First-principles data

SrMnNO2 (space group P4/mmm)
functional: PET-OMat-S (machine-learned potential)
atomic volume: 12 Å^3/atom